First-principles data

compound	space group	case	method	result
trigonal Mn-Co compound MnCo2	P-3m1	-	DFT-LDA	electronic density of states near the Fermi level (within about 0.2 eV) 1.495 states/eV per atom; Fermi-surface average of vF 2.962 10⁵ m/s
tetragonal Mn-Co-Pt-Pd compound MnCoPt3Pd3	P-4m2	uniaxial strain ε = -1.2% along [001]	DFT (PBE)	electronic density of states near the Fermi level (within about 0.2 eV) 1.155 states/eV per atom; spin polarization around the Fermi energy -25.38 %; maximum atom-resolved spin moment 3.856 μB; E(ε) − E(0) 0.915 meV per atom; tension-positive uniaxial stress -1.533 GPa